{"compound": "substitutional Y on the Mo site next to Te vacancy in freestanding 2H-MoTe2 monolayer", "method": "HSE", "remark": "such sites, shapes and spins missed their lab check", "shortest Y–Te bond length, charge state -2 [angstrom]": 2.93, "Bader charge of the Y atom in charge state -2 [e]": 1.67}